## C1 N4 Nb2 Ta3 (P3m1), neutral antisite N on the C sublattice, 40-atom supercell, referenced to the pure elements
PBEsol results
formation energy: -2.2 eV